Simulation summary

Within DFT (r2SCAN), platinum telluride (Pt2Te3) (R-3c, No. 167) is found to have an E_f of -0.3 eV per atom.

Within DFT (r2SCAN), magnesium chromium oxide (MgCr2O7) (Pa-3, No. 205) is found to have an E_f of -2.0 eV per atom.

Cu16Al16Si4O41 (Cm, No. 8) was studied in r²SCAN+U+rVV10, where its E_f equals -2.4 eV per atom.

titanium aluminum germanide (TiAl2Ge) (I-4m2, No. 119) was studied in DFT (r2SCAN), where its E_f equals -0.4 eV per atom.

lithium magnesium niobium oxide (Li3Mg2NbO6) (Fddd, No. 70) was studied in DFT (r2SCAN), where its E_f equals -2.8 eV per atom.

Within r²SCAN+rVV10, α-SnO is found to have an E_f of -1.4 eV per atom. Experimentally, it has a formation enthalpy of -285.8 kJ/mol (298 K).

copper scandium aluminum oxide (Cu3Sc2AlO6) (P6322, No. 182) was studied in DFT (r2SCAN), where its E_f equals -2.5 eV per atom.

zircon-type GdCrO4 was studied in DFT (r2SCAN), where its E_f equals -2.8 eV per atom.